1. ionizing electron–Mo(CO)4(NH3) collision in the gas phase that yields the Mo(CO)3(NH3) cation, a neutral CO fragment and 2 free electrons: B2GP-PLYP-D3(BJ)//ωB97X-D3(BJ) (remark: not checked against measurements) 0 K thermochemical threshold energy 9.05 eV
2. freestanding (001)-oriented ZrO$_{2}$ thin film 12 cation layers thick, cut from the ferroelectric orthorhombic Pca2_1 phase, P along c, 1 F⁻ adsorbed on the P+ surface and 1 F substituting for O on the P− surface per 27 Å²: r2SCAN+rVV10 (remark: not checked against measurements; rough, as the bare film leaves this phase) formation energy per surface charge pair from the bare film and HF, with H$_{2}$O as byproduct (negative values are favorable) -2.798 eV
3. MgCp2 adsorbed on fluorinated α-Al2O3(0001), with 15.3 bridging F per nm², molecular adsorbate, areal density 0.73 nm⁻²: RPBE-D3//r2SCAN+rVV10 (remark: not checked against measurements) binding energy to the surface (negative if bound) -0.42 eV
4. reaction WF$_{4}$(NH$_{2}$)(g) + e⁻ → WF$_{4}$(g) + NH$_{2}$⁻(g): r2SCAN-D4//ωB97X-D3(BJ) (remark: not checked against measurements) 0 K thermochemical threshold energy 3.14 eV
5. reaction MoO2Cl2(g) + 3/2 HCHO(g) → Mo(s) + 3/2 CO2(g) + 2 HCl(g) + 1/2 H2O(g): RPBE//rev-vdW-DF2 (remark: this method missed its lab check, putting depositions too far uphill) ΔE$_{rxn}$ (electronic) 0.22 eV, Gibbs reaction energy at 200 °C, all gases at 1 bar each -0.60 eV, Gibbs reaction energy at 300 °C, all gases at 1 bar each -0.76 eV, Gibbs reaction energy at 400 °C, all gases at 1 bar each -0.92 eV
6. α-cristobalite SiO2(101) with 4.9 single silanols per nm², C atom (in C10H24N3W; bonded to 3 H and C; one of 6 alike) of the adsorbed product of the step O-H* + W(NtBu)2(NMe2)2 → O-W(NtBu)2(NMe2)* + HNMe2, coverage 0.61 per nm²: PBEsol ΔSCF on r2SCAN+rVV10 geometries (remark: its lab check passed, but had no case like this; the product may have lower forms) C 1s core ionization energy (relative to the vacuum level of the surface with no adsorbate, calibrated using one experimental peak) 289.85 eV
7. IGZO (InGaZnO$_{4}$) in P2/m, substitutional silver on the gallium site, ordered-cation model, N↑ − N↓ equivalent to 1 μB at q = +1 and 0 μB at q = 0: HISS offset ΔQ of the potential energy curve minima for charge states +1 and 0 4.85 amu^½ Å, maximum atomic displacement between charge states +1 and 0 0.29 angstrom
8. IrH(PF3) adsorbed on Si-terminated IrSi(011) (axes b < a < c): rev-vdW-DF2 net Bader charge of the adsorbate -0.63 e, work-function difference between the surface with and without the adsorbate, one adsorbate per 1.57 nm² 0.22 eV, ω$_{max}$ of the adsorbate (harmonic) 2090 1/cm
9. the reaction CH3NC(CH3)O* + O* → CH3C(O)NCH2* + OH* on Ru(0001): r2SCAN+rVV10//rev-vdW-DF2 (remark: not checked against measurements) ΔE of reaction with adsorbates at infinite separation 0.47 eV
10. SiHN(C(CH$_{3}$)(NCH(CH$_{3}$)$_{2}$))(CH(CH$_{3}$)$_{2}$)* → SiN(C(CH$_{3}$)(NCH(CH$_{3}$)$_{2}$))(CH(CH$_{3}$)$_{2}$)* + H* on the Co/Si-terminated CoSi(100) surface: r2SCAN+rVV10//rev-vdW-DF2 (remark: the same calculation in rev-vdW-DF2 missed its lab check; the slab's lower magnetic state isn't used) E$_{TS}$ − E$_{IS}$, with the adsorbed reactant as initial state 0.40 eV
11. In-Ga-Zn oxide (amorphous, 1:3:6 metal atomic ratio), O atom (bonded to 2 Ga and 1 Zn; 3.08 Å from the defect) at an O vacancy holding two H (charge +2; as one H on metal and a hydroxyl; the missing O was bonded to 1 Ga and 3 Zn; nearest metals Ga at 1.8 Å, Zn at 2.1 Å, Zn at 2.3 Å, Zn at 2.8 Å and Zn at 3.3 Å): r²SCAN (remark: such values missed their lab check; a learned potential made the glass; the structure isn't a minimum in HSE06) ¹⁷O C_Q 5.36 MHz, quadrupolar asymmetry 0.76
12. amorphous gallium zinc oxide (Ga:Zn = 1:2 in atomic ratio) with interstitial chlorine, at a site where it rests at charge -1 as a chloride ion, with Cl bonded to Zn at 2.23 Å, Zn at 2.55 Å, Zn at 2.76 Å, Zn at 2.85 Å, Fermi level at the conduction band minimum, against ½Cl2: HSE06 (relaxed in HSE06) (remark: a learned potential made the glass; not checked against measurements; one site in one model) formation energy at charge -1 -0.47 eV
13. Ni$_{2}$Al$_{3}$ in P-3m1, Al lattice sites left vacant at random, c = 12.0/100 per lattice site, or 20% relative to Al sites only: r2SCAN on PBEsol geometries (remark: the lattice partly rebuilt itself on relaxing; a cell changed shape, which a film might not allow) DOS at E$_{F}$ 0.40 states/(eV atom)
14. the gas-phase dissociative ionization e⁻ + SiCpH3 → SiCpH2 + H⁺ + 2 e⁻: PBE0-D3(BJ)//ωB97X-D3(BJ) (remark: not checked against measurements) 0 K thermochemical threshold energy 17.31 eV
15. a-Ga-Zn-O (cation ratio Ga:Zn = 2:1), Ga atom (bonded to 4 O at 1.82 to 1.86 Å) (the higher in coupling of 2 such), melt-quench model no. 1, without defects: r²SCAN (remark: such values missed their lab check; a learned potential made the glass) ⁷¹Ga QCC (C_Q) 13.1 MHz, quadrupolar asymmetry 0.59
16. Nb5Pd4P4 in I4/m, r2SCAN structure: r2SCAN with spin–orbit coupling + Boltzmann transport with a constant mean free path (remark: the same calculation in r2SCAN missed its lab check) ordinary Hall coefficient for B ∥ a and ω$_{cτ}$ ≪ 1 at 295 K (R$_{H}$ < 0 for electrons) 0.851 ×10⁻¹⁰ m³/C, ordinary Hall coefficient R$_{0}$ in the low-field limit (T = 295 K, H ∥ c, negative for electrons) 6.79 ×10⁻¹⁰ m³/C, ordinary R$_{H}$ at 295 K (low-field limit, directional average, negative if electron-like) 2.83 ×10⁻¹⁰ m³/C